First-principles data

At the ωB97M-V/SMD//B3LYP-D4 level, the reaction of HF with In(OH)₂(H₂O)–AsH₂ (model compound for InAs) that cleaves the In–As linkage in aqueous solution (1 further explicit water, [etchant] = 1 M, path with the metal binding the incoming group first) (remark: this method missed its lab check; includes the metal's uptake of water; the metal may hold too few waters) shows a relative Gibbs energy of the post-reaction complex (25 °C, separated reactants as zero) of 21.2 kJ/mol.
At the ωB97M-V/SMD//B3LYP-D4 level, the aqueous cleavage of the Si-As bond of SiH2(OH)-AsH2 (a cluster model of arsenic-doped silicon) by F⁻ with NH4⁺ (3 further explicit waters, etchant at 1 mol/L, its parts already together, associative path) (remark: this method missed its lab check) shows a relative Gibbs energy of the post-reaction complex (25 °C, separated reactants as zero) of -41.8 kJ/mol.